crystal	symmetry	system	theory	remark	result
MgO	Fm-3m	(Li_Mg + N_O) complex, charge +3, spin 1/2, about Cs symmetry, nucleus: O with 6 Mg at 2.09 to 2.15 Å, 2.56 Å from the atom with the most spin	r²SCAN on HSE06 geometries	in a test radical the isotropic part was over 25% off the all-electron value	¹⁷O isotropic hyperfine coupling constant -3.76 MHz; A_dip(¹⁷O) (A∥ = A_iso + 2A_dip) -5.28 MHz
In2O3 (Ia-3) doped with phosphorus to 9.5×10²⁰ cm⁻³ (3.12% of the indium sites)	-	neutral impurity under periodic boundary conditions, site surrounded by 6 O, site-symmetry group 2, cell held at the undoped r2SCAN lattice, without spin-orbit coupling	LAK on r²SCAN geometries	not checked against measurements	calculated center of gravity of the in-gap impurity band relative to the valence-band maximum 0.19 eV; calculated bottom of the impurity band in the band gap, measured from the valence band maximum 0.02 eV; calculated top of the impurity band in the band gap, measured from the valence band maximum 0.36 eV; proportion of in-gap impurity band states occupied by electrons 100 %; weight of the in-gap impurity states on the P site 0.0 %; contribution of the atoms neighboring P to the in-gap impurity band 36 %